Calculated properties

Compound	Symmetry	System	Theory	Remark	Result
ordered Sc0.25In0.5Ga0.25N	Cm	at a pressure of 7.5 GPa	DFT-HSE06	-	calculated energy gap 2.3 eV
LiAgGa2S4	I-42m	biaxially strained by +2.4% in the (001) plane	DFT-PBEsol	-	a 5.368 Å; lattice constant c 11.41 Å; density 3.865 g/cc; mean nearest-neighbor separation 2.343 Å; shortest Ga nearest-neighbour distance 2.310 Å; longest Ga bond length in the first coordination shell 2.310 Å
ScLuO3	P2_1/m	-	DFT-PBEsol	without LO-TO splitting	highest-frequency Γ mode without LO–TO splitting 677 1/cm
MgHfO3	Cm	on the lattice of CdHfO3	DFT-PBE	-	calculated lowest direct bandgap 3.454 eV